First-principles data

Compound, Space group, Functional, Remark, E_f [eV atom⁻¹]
Be2Si2N3Sb, C2, DFT-PBEsol, -, -0.62
ordered Sr0.5Ca0.5SnTe0.5S1.5, Pm, DFT-PBEsol, -, -1.16
TaRhAu2, P4/mmm, MS-PBEl, doubtful: it includes the strain energy of another functional's geometry, -0.05
Nb4Ta3TiSi4, C2/m, PET-OMat-S (machine-learned potential), -, -0.50